DFT results

With r2SCAN+rVV10, we obtain for P42/nmc-phase HfO2 whose cation sites are 3.12% Ca and whose O sites are 1.56% vacant, the vacancies compensating the dopant (-2% biaxial strain relative to the polar phase's (111) plane, lowest-energy orientation for this phase, one Hf31CaO63 SQS cell) (remark: the tetragonal cell is distorted, and is tetragonal only on average) an ECN(Ca) of 6.5, an average bond distance of Ca to its bonded neighbors of 2.327 Å, an ECN(Hf) of 6.3, an average bond distance of Hf to its bonded neighbors of 2.120 Å, an ECN(O) of 3.2 and an average bond distance of O to its bonded neighbors of 2.126 Å.
Calculations on P42/nmc-phase Hf0.5Zr0.5O2 whose cation sites are 3.12% Ca and whose O sites are 1.56% vacant, the vacancies compensating the dopant (0% biaxial strain relative to the polar phase's (111) plane, lowest-energy orientation for this phase, one Zr16Hf15CaO63 SQS cell) with r2SCAN+rVV10 yield an ECN(Ca) of 6.7, an average bond distance of Ca to its bonded neighbors of 2.319 Å, an ECN(Hf) of 6.5, an average bond distance of Hf to its bonded neighbors of 2.133 Å, an ECN(Zr) of 6.7 and an average bond distance of Zr to its bonded neighbors of 2.155 Å.
Calculations on polar orthorhombic (Pca21) ZrO2 with Ca on 3.12% of the cation sites and compensating vacancies on 1.56% of the O sites ((111) film at 0% biaxial strain, one quasi-random Zr31CaO63 cell) with r2SCAN+rVV10 yield an ECN(Ca) of 6.0, an average bond distance of Ca to its bonded neighbors of 2.301 Å, an ECN(Zr) of 6.7, an average bond distance of Zr to its bonded neighbors of 2.143 Å, an ECN(O) of 3.4 and an average bond distance of O to its bonded neighbors of 2.145 Å.